Calculated properties

Formula & Symmetry & Theory & ⟨d⟩ from the Sb site to its 4 NNs [angstrom] \\
\hline
monoclinic Sb$_{4}$AlGaN$_{6}$ & No. 8 & DFT (r2SCAN) & 2.343 \\
monoclinic InGa$_{2}$AlSb$_{4}$ & No. 8 & DFT (LDA) & 2.676 \\
monoclinic ordered In$_{0.8}$Al$_{0.2}$Sb & No. 8 & DFT-PBEsol & 2.793 \\
monoclinic LiSbSe$_{2}$ & No. 8 & DFT (LDA) & 2.743 \\
monoclinic AuSb$_{4}$ & No. 15 & DFT-PBEsol & 2.926 \\
monoclinic In$_{4}$Ga$_{2}$Sb$_{3}$As$_{3}$ & No. 8 & DFT-PBEsol & 2.736 \\
monoclinic Ga$_{3}$AlSb$_{2}$As$_{2}$ & No. 8 & DFT-PBE & 2.650 \\
monoclinic SbGa$_{3}$PAs$_{3}$ & No. 6 & DFT-PBEsol & 2.699 \\
monoclinic Sb$_{5}$AlP$_{6}$ & No. 6 & DFT-PBE & 2.748 \\
monoclinic Sb$_{3}$Ga$_{3}$P$_{2}$As$_{4}$ & No. 8 & DFT-PBEsol & 2.789 \\
SbB5P6 & Cm & DFT-PBE & 2.739 \\
monoclinic Al$_{3}$SbAs$_{2}$O$_{12}$ & No. 5 & DFT-PBE & 1.889 \\